Computed values

PBEsol predicts that Cu$_{4}$Mo in R-3m, no. 166 has a density of states within about 0.2 eV of the Fermi level of 0.502 states/eV per atom.
PBEsol gives K$_{4}$FrBr$_{5}$ in Immm, no. 71 a mean electron effective mass of 0.36 electron masses.
EV93 gives Cs5CuSbAs in R3m a mean electronic relative permittivity of 6.757 and a long-wavelength refractive index (mean over directions) of 2.599.
r²SCAN predicts that rutile germanium(IV) oxide in P4$_{2}$/mnm, no. 136 has a lattice constant a of 4.411 Å, a lattice constant c of 2.870 Å, a density of 6.224 g/cm³, a mean distance to the nearest neighbour of 1.877 Å, a shortest distance from Ge to its first shell of neighbours of 1.877 Å and a longest distance from Ge to its first shell of neighbours of 1.909 Å. In experiments on GeO2 (P42/mnm), a = 4.404, c = 2.858 Å (tetragonal) and the density is 6.239 g/cm³ (tetragonal, 298 K).
r²SCAN predicts that PtSe in P4$_{2}$/mmc, no. 131 has a volume of 21.6 Å³ per atom.
LDA+SOC predicts that Zn$_{2}$AuMg in P4/mmm, no. 123 has a volume of 15.1 Å³ per atom.
r²SCAN predicts that Al$_{2}$In$_{3}$P$_{4}$Sb in R3m, no. 160 (remark: without LO-TO splitting) has a highest zone-center phonon frequency of 436 cm⁻¹.
mBEEF gives RuNiZr$_{4}$ in I422, no. 97 a formation energy of -0.39 eV per atom.
MS-B86bl gives Al$_{5}$NbTi$_{2}$ in Pmmm, no. 47 a density of states within about 0.2 eV of the Fermi level of 0.414 states/eV per atom.
r²SCAN predicts that AgYSi in P-6m2, no. 187 (remark: without LO-TO splitting) has a highest zone-center phonon frequency of 306 cm⁻¹.
r²SCAN gives Al$_{3}$InSb$_{2}$As$_{2}$ in Cm, no. 8 (remark: without LO-TO splitting) a highest zone-center phonon frequency of 354 cm⁻¹.
r²SCAN predicts that Al$_{2}$GaSc$_{3}$N$_{6}$ in P-3m1, no. 164 has an elastic Debye temperature of 848.0 K.